Simulation summary

We ran DFT-HSE06 on the NiIrSrSb₂(100) surface (P4/nmm) (thickness t = 9.1 Å) and found that its calculated bandgap energy is 0.00 eV.
When the (010) surface of Sr3As2 (Immm) (8.9 Å film) is calculated with DFT-HSE06, the calculated bandgap energy is 0.69 eV.